Simulation summary

Co6Ni6H5 (P-3m1), double counting: fixed, bands: r2scan, kelvin: 600
functional: r2SCAN+DMFT at 600 K with a fixed double counting, paramagnetic
DMFT-calculated electronic gap of the paramagnet: 0.0 eV
largest long-lived local moment along one axis in paramagnetic DMFT: 0.71 μ_B
largest single-axis instantaneous local moment from dynamical mean-field theory: 1.59 μ_B

Pt2NiIn (Cmcm)
functional: PBEsol+DMFT at 600 K with a fixed double counting, paramagnetic
DMFT-calculated electronic gap of the paramagnet: 0.0 eV
m*/m_band (DMFT): 1.80
electronic specific heat coefficient γ per formula unit from dynamical mean-field theory: 18.1 mJ/(mol K²)
largest single-axis instantaneous local moment from dynamical mean-field theory: 1.04 μ_B
largest long-lived local moment along one axis in paramagnetic DMFT: 0.40 μ_B

ThFeC (P42/mmc), double counting: fixed, bands: pbesol, kelvin: 600
functional: PBEsol+DMFT at 600 K with a fixed double counting, paramagnetic
DMFT-calculated electronic gap of the paramagnet: 0.0 eV
m*/m_band (DMFT): 2.40
electronic specific heat coefficient γ per formula unit from dynamical mean-field theory: 18.5 mJ/(mol K²)
largest long-lived local moment along one axis in paramagnetic DMFT: 1.01 μ_B
largest single-axis instantaneous local moment from dynamical mean-field theory: 2.01 μ_B

Ti3Mn3O (Fd-3m), double counting: fixed, bands: pbesol, kelvin: 600
functional: PBEsol+DMFT at 600 K with a fixed double counting, paramagnetic
DMFT-calculated electronic gap of the paramagnet: 0.0 eV
m*/m_band (DMFT): 1.86
electronic specific heat coefficient γ per formula unit from dynamical mean-field theory: 45.3 mJ/(mol K²)
DMFT local moment m_loc on long timescales: 1.00 μ_B
instantaneous on-site magnetic moment m_inst (DMFT): 2.32 μ_B

MgCrN2 (#166), double counting: following, bands: r2scan, kelvin: 600
functional: r2SCAN+DMFT at 600 K, paramagnetic
DMFT-calculated electronic gap of the paramagnet: 0.0 eV

MnTh2N3 (#71), double counting: following, bands: pbesol, kelvin: 600
functional: PBEsol+DMFT at 600 K, paramagnetic
DMFT-calculated electronic gap of the paramagnet: 0.0 eV
DMFT local moment m_loc on long timescales: 2.73 μ_B
instantaneous on-site magnetic moment m_inst (DMFT): 3.09 μ_B

CoRu2 (P-3m1), double counting: fixed, bands: pbesol, kelvin: 600
functional: PBEsol+DMFT at 600 K with a fixed double counting, paramagnetic
DMFT-calculated electronic gap of the paramagnet: 0.0 eV
m*/m_band (DMFT): 1.84
electronic specific heat coefficient γ per formula unit from dynamical mean-field theory: 19.4 mJ/(mol K²)
largest long-lived local moment along one axis in paramagnetic DMFT: 0.70 μ_B
largest single-axis instantaneous local moment from dynamical mean-field theory: 1.63 μ_B

Cr2Ga2C (#194), j: 1.08, double counting: fixed, bands: r2scan, kelvin: 600
functional: r2SCAN+DMFT at 600 K with J = 1.08 eV and a fixed double counting, paramagnetic
DMFT-calculated electronic gap of the paramagnet: 0.0 eV
largest long-lived local moment along one axis in paramagnetic DMFT: 1.25 μ_B
largest single-axis instantaneous local moment from dynamical mean-field theory: 2.51 μ_B

Ba3Fe4Zn2As4P2 (I-4m2)
functional: PBEsol+DMFT at 600 K with a fixed double counting, paramagnetic
DMFT-calculated electronic gap of the paramagnet: 0.0 eV
largest single-axis instantaneous local moment from dynamical mean-field theory: 2.73 μ_B
largest long-lived local moment along one axis in paramagnetic DMFT: 2.50 μ_B

Ti2Mn2FeAl (#63), double counting: fixed, bands: pbesol, kelvin: 600
functional: PBEsol+DMFT at 600 K with a fixed double counting, paramagnetic
DMFT-calculated electronic gap of the paramagnet: 0.0 eV
m*/m_band (DMFT): 2.47
electronic specific heat coefficient γ per formula unit from dynamical mean-field theory: 57.3 mJ/(mol K²)
largest long-lived local moment along one axis in paramagnetic DMFT: 1.38 μ_B
largest single-axis instantaneous local moment from dynamical mean-field theory: 2.46 μ_B

LiSr3Ni2N3 (#66), double counting: fixed, bands: r2scan, kelvin: 600
functional: r2SCAN+DMFT at 600 K with a fixed double counting, paramagnetic
DMFT-calculated electronic gap of the paramagnet: 0.0 eV
largest long-lived local moment along one axis in paramagnetic DMFT: 0.62 μ_B
largest single-axis instantaneous local moment from dynamical mean-field theory: 1.08 μ_B

Ti3Mn3C (#227), double counting: fixed, bands: pbesol, kelvin: 600
functional: PBEsol+DMFT at 600 K with a fixed double counting, paramagnetic
DMFT-calculated electronic gap of the paramagnet: 0.0 eV
m*/m_band (DMFT): 1.49
electronic specific heat coefficient γ per formula unit from dynamical mean-field theory: 26.8 mJ/(mol K²)
largest long-lived local moment along one axis in paramagnetic DMFT: 0.66 μ_B
largest single-axis instantaneous local moment from dynamical mean-field theory: 2.13 μ_B

WCo6Ge (Fm-3m), double counting: fixed, bands: r2scan, kelvin: 600
functional: r2SCAN+DMFT at 600 K with a fixed double counting, paramagnetic
DMFT-calculated electronic gap of the paramagnet: 0.0 eV
m*/m_band (DMFT): 1.47
electronic specific heat coefficient γ per formula unit from dynamical mean-field theory: 21.7 mJ/(mol K²)
largest long-lived local moment along one axis in paramagnetic DMFT: 0.21 μ_B
largest single-axis instantaneous local moment from dynamical mean-field theory: 1.43 μ_B

TaNiB (#62), double counting: fixed, bands: pbesol, kelvin: 600
functional: PBEsol+DMFT at 600 K with a fixed double counting, paramagnetic
DMFT-calculated electronic gap of the paramagnet: 0.0 eV
m*/m_band (DMFT): 1.10
electronic specific heat coefficient γ per formula unit from dynamical mean-field theory: 0.6 mJ/(mol K²)
largest long-lived local moment along one axis in paramagnetic DMFT: 0.03 μ_B
largest single-axis instantaneous local moment from dynamical mean-field theory: 1.08 μ_B

BaCu3O4 (#123), double counting: following, kelvin: 600
functional: PBEsol+DMFT at 600 K, paramagnetic
DMFT-calculated electronic gap of the paramagnet: 1.4 eV
largest long-lived local moment along one axis in paramagnetic DMFT: 0.80 μ_B
largest single-axis instantaneous local moment from dynamical mean-field theory: 0.93 μ_B

FePd2Au (#123)
functional: r2SCAN+DMFT at 600 K with a fixed double counting, paramagnetic
DMFT-calculated electronic gap of the paramagnet: 0.0 eV
largest single-axis instantaneous local moment from dynamical mean-field theory: 3.04 μ_B
largest long-lived local moment along one axis in paramagnetic DMFT: 2.91 μ_B

eta-TiNi3
functional: PBEsol+DMFT at 600 K with a fixed double counting, paramagnetic
DMFT-calculated electronic gap of the paramagnet: 0.0 eV
m*/m_band (DMFT): 1.26
electronic specific heat coefficient γ per formula unit from dynamical mean-field theory: 2.3 mJ/(mol K²)
largest single-axis instantaneous local moment from dynamical mean-field theory: 1.61 μ_B
largest long-lived local moment along one axis in paramagnetic DMFT: 0.05 μ_B

Ni3SiH (Pm-3m), double counting: fixed, bands: r2scan, kelvin: 600
functional: r2SCAN+DMFT at 600 K with a fixed double counting, paramagnetic
DMFT-calculated electronic gap of the paramagnet: 0.0 eV
m*/m_band (DMFT): 1.25
electronic specific heat coefficient γ per formula unit from dynamical mean-field theory: 9.5 mJ/(mol K²)
largest long-lived local moment along one axis in paramagnetic DMFT: 0.05 μ_B
largest single-axis instantaneous local moment from dynamical mean-field theory: 0.95 μ_B

TiNbMn3Fe (#186), double counting: fixed, bands: r2scan, kelvin: 600
functional: r2SCAN+DMFT at 600 K with a fixed double counting, paramagnetic
DMFT-calculated electronic gap of the paramagnet: 0.0 eV
largest long-lived local moment along one axis in paramagnetic DMFT: 0.53 μ_B
largest single-axis instantaneous local moment from dynamical mean-field theory: 2.08 μ_B

CaSc2Rh3 (#123)
functional: PBEsol+DMFT at 600 K with a fixed double counting, paramagnetic
DMFT-calculated electronic gap of the paramagnet: 0.0 eV
m*/m_band (DMFT): 1.04
electronic specific heat coefficient γ per formula unit from dynamical mean-field theory: 5.2 mJ/(mol K²)
largest single-axis instantaneous local moment from dynamical mean-field theory: 1.16 μ_B
largest long-lived local moment along one axis in paramagnetic DMFT: 0.00 μ_B

zinc blende MnN, double counting: fixed, bands: r2scan, kelvin: 600
functional: r2SCAN+DMFT at 600 K with a fixed double counting, paramagnetic
DMFT-calculated electronic gap of the paramagnet: 0.0 eV
largest long-lived local moment along one axis in paramagnetic DMFT: 0.26 μ_B
largest single-axis instantaneous local moment from dynamical mean-field theory: 1.85 μ_B

NiPd6TlH2 (#123), double counting: fixed, bands: r2scan, kelvin: 600
functional: r2SCAN+DMFT at 600 K with a fixed double counting, paramagnetic
DMFT-calculated electronic gap of the paramagnet: 0.0 eV
largest long-lived local moment along one axis in paramagnetic DMFT: 0.75 μ_B
largest single-axis instantaneous local moment from dynamical mean-field theory: 1.06 μ_B

Zr2Ti6CrMn6Fe9 (#166), double counting: fixed, bands: pbesol, kelvin: 600
functional: PBEsol+DMFT at 600 K with a fixed double counting, paramagnetic
DMFT-calculated electronic gap of the paramagnet: 0.0 eV
m*/m_band (DMFT): 2.05
electronic specific heat coefficient γ per formula unit from dynamical mean-field theory: 211.0 mJ/(mol K²)
largest long-lived local moment along one axis in paramagnetic DMFT: 1.08 μ_B
largest single-axis instantaneous local moment from dynamical mean-field theory: 2.34 μ_B

Heusler Co2ZrSn, double counting: fixed, bands: pbesol, kelvin: 600
functional: PBEsol+DMFT at 600 K with a fixed double counting, paramagnetic
DMFT-calculated electronic gap of the paramagnet: 0.0 eV
m*/m_band (DMFT): 2.21
electronic specific heat coefficient γ per formula unit from dynamical mean-field theory: 28.7 mJ/(mol K²)
largest long-lived local moment along one axis in paramagnetic DMFT: 0.61 μ_B
largest single-axis instantaneous local moment from dynamical mean-field theory: 1.47 μ_B

CoNiCu3 (R3m), double counting: fixed, bands: pbesol, kelvin: 300
functional: PBEsol+DMFT at 300 K with a fixed double counting, paramagnetic
DMFT-calculated electronic gap of the paramagnet: 0.0 eV
m*/m_band (DMFT): 2.70
electronic specific heat coefficient γ per formula unit from dynamical mean-field theory: 56.5 mJ/(mol K²)
largest long-lived local moment along one axis in paramagnetic DMFT: 0.80 μ_B
largest single-axis instantaneous local moment from dynamical mean-field theory: 1.65 μ_B

Ti3C (#71)
functional: r2SCAN+DMFT at 600 K with a fixed double counting, paramagnetic
DMFT-calculated electronic gap of the paramagnet: 0.0 eV
m*/m_band (DMFT): 1.16
electronic specific heat coefficient γ per formula unit from dynamical mean-field theory: 9.6 mJ/(mol K²)
instantaneous on-site magnetic moment m_inst (DMFT): 1.58 μ_B
DMFT local moment m_loc on long timescales: 0.11 μ_B

ZrMnSi (#62), double counting: fixed, bands: r2scan, kelvin: 600
functional: r2SCAN+DMFT at 600 K with a fixed double counting, paramagnetic
DMFT-calculated electronic gap of the paramagnet: 0.0 eV
largest long-lived local moment along one axis in paramagnetic DMFT: 1.87 μ_B
largest single-axis instantaneous local moment from dynamical mean-field theory: 2.62 μ_B

MgCrSi (#129), double counting: fixed, bands: r2scan, kelvin: 600
functional: r2SCAN+DMFT at 600 K with a fixed double counting, paramagnetic
DMFT-calculated electronic gap of the paramagnet: 0.0 eV
largest long-lived local moment along one axis in paramagnetic DMFT: 0.68 μ_B
largest single-axis instantaneous local moment from dynamical mean-field theory: 2.01 μ_B

FeCoB (#69), double counting: fixed, kelvin: 600
functional: r2SCAN+DMFT at 600 K with a fixed double counting, paramagnetic
DMFT-calculated electronic gap of the paramagnet: 0.0 eV

CoAlSi (#11)
functional: PBEsol+DMFT at 600 K with a fixed double counting, paramagnetic
DMFT-calculated electronic gap of the paramagnet: 0.0 eV
m*/m_band (DMFT): 1.19
electronic specific heat coefficient γ per formula unit from dynamical mean-field theory: 4.2 mJ/(mol K²)
largest single-axis instantaneous local moment from dynamical mean-field theory: 1.30 μ_B
largest long-lived local moment along one axis in paramagnetic DMFT: 0.09 μ_B

NiRhTe4 (#14), double counting: fixed, bands: r2scan, kelvin: 600
functional: r2SCAN+DMFT at 600 K with a fixed double counting, paramagnetic
DMFT-calculated electronic gap of the paramagnet: 0.0 eV
largest long-lived local moment along one axis in paramagnetic DMFT: 0.34 μ_B
largest single-axis instantaneous local moment from dynamical mean-field theory: 1.16 μ_B

Cr5B2As (#140), double counting: fixed, bands: r2scan, kelvin: 600
functional: r2SCAN+DMFT at 600 K with a fixed double counting, paramagnetic
DMFT-calculated electronic gap of the paramagnet: 0.0 eV
m*/m_band (DMFT): 1.42
electronic specific heat coefficient γ per formula unit from dynamical mean-field theory: 32.8 mJ/(mol K²)
largest long-lived local moment along one axis in paramagnetic DMFT: 0.44 μ_B
largest single-axis instantaneous local moment from dynamical mean-field theory: 2.00 μ_B